According to DFT (r2SCAN), an In atom (bonded to 5 O; to 6 O without the defect; 2.56 Å from the defect) at an O vacancy holding one H (charge +1; as H on metal; the missing O was bonded to 4 In; nearest metals In at 2.2 Å, In at 2.2 Å, In at 2.5 Å, In at 2.6 Å and Ga at 3.6 Å) in amorphous indium gallium oxide with an atomic In:Ga ratio of 2:1 (remark: not checked against measurements; a learned potential made the glass; without the cell's charged background, about 0.2 eV higher per unit of positive charge; with the core hole its sign may differ) has an initial-state In 1s core-level binding energy shift relative to the In average in the defect-free film of 0.23 eV and a defect-induced initial-state shift in the In 1s binding energy of the same atom of 0.09 eV.

At the DFT (r2SCAN) level, an In atom (neighbours O at 2.13, 2.15, 2.15 and 2.19 Å; H at 2.01 Å; nearest metal Zn at 3.01 Å; 1.67 Å from the defect) at an O vacancy holding one H (charge -1; as H on metal; the missing O was bonded to 3 In; nearest metals In at 1.7 Å, In at 2.0 Å, In at 2.3 Å, In at 2.9 Å and Zn at 3.4 Å) in amorphous In-Zn oxide (In:Zn = 5:1) (remark: not checked against measurements; a learned potential made the glass; the structure isn't a minimum in HSE06; it may ionize in a larger cell; metals trap two of the electrons, and in HSE06 such forms are almost never as stable as charge +1; without the cell's charged background, about 0.2 eV higher per unit of positive charge; with the core hole its sign may differ) shows an initial-state In 1s core-level binding energy shift relative to the In average in the defect-free film of 0.69 eV and a defect-induced initial-state shift in the In 1s binding energy of the same atom of 0.40 eV.

According to DFT (r2SCAN), an In atom (bonded to 6 O; 3.30 Å from the defect) at interstitial H (charge -1; as a hydroxyl; nearest metals Ga at 2.3 Å, In at 2.7 Å, In at 2.8 Å, In at 2.9 Å and In at 3.1 Å) in amorphous indium gallium oxide with an atomic In:Ga ratio of 3:1 (remark: not checked against measurements; a learned potential made the glass; metals trap two of the electrons, and in HSE06 such forms are almost never as stable as charge +1; includes a lasting rearrangement of the glass; without the cell's charged background, about 0.2 eV higher per unit of positive charge; with the core hole its sign may differ) has an initial-state In 1s core-level binding energy shift relative to the In average in the defect-free film of -0.04 eV and a defect-induced initial-state shift in the In 1s binding energy of the same atom of -0.06 eV.

According to DFT (r2SCAN), an In atom (bonded to 6 O; 2.99 Å from the defect) at interstitial H (charge +1; as a hydroxyl; nearest metals In at 2.6 Å, Ga at 2.7 Å, In at 2.7 Å, In at 2.9 Å and In at 3.0 Å) in amorphous In-Ga-Zn-O (In:Ga:Zn = 3:1:1) (remark: not checked against measurements; a learned potential made the glass; without the cell's charged background, about 0.2 eV higher per unit of positive charge; with the core hole its sign may differ) has an initial-state In 1s core-level binding energy shift relative to the In average in the defect-free film of 0.16 eV and a defect-induced initial-state shift in the In 1s binding energy of the same atom of 0.19 eV.